Simulation summary

a-In–Ga–Zn–O with cation ratio In:Ga:Zn = 1:3:2, O atom (neighbours Ga at 1.82 Å (which has 4 O), Ga at 1.86 Å (5 O), In at 2.25 Å (6 O)), defect-free quenched configuration #1, spectral broadening 1 eV, measured ZnO peak used as the energy calibration standard / LAK with a full core hole on r2SCAN geometries (remark: such values missed their lab check; a learned potential made the glass) / O K-edge XANES peak energy (peak 5 of 5): 545.1 eV
gaseous MnO2, name: manganese dioxide / ωB97M-V//ωB97X-D3(BJ) (remark: the double hybrid and the other functionals disagree; spin-contaminated) / ionization energy without geometry relaxation: 10.46 eV
beta-Si3N4 (P63/m), interstitial Fe, charge +1, 3 unpaired electrons, no free-carrier scattering, 1e20 defects/cm³ / PBEsol (partly with r2SCAN force constants) + T-matrix and Boltzmann transport (remark: the same calculation in r2SCAN missed its lab check on dopants that give free carriers; the defect's scattering is probably a little low; leaves out scattering by the defect's spin or reorientation; this method makes the pure crystal's conductivity far too high) / phonon thermal conductivity normal to the c-axis at 300 K: 79.0 W/mK / κ<sub>ph</sub>(300 K) along c: 186 W/mK
baddeleyite-type HfO<sub>2</sub>, substitutional carbon on the oxygen site, charge +4, at a 3-fold site of O, C1 symmetry, local vibrational mode: the 3rd highest of 3 / PBEsol at r2SCAN's lattice (remark: its lab check passed, but had no case like this; may lie within the host's longitudinal optical band) / harmonic vibrational wavenumber: 832 cm-1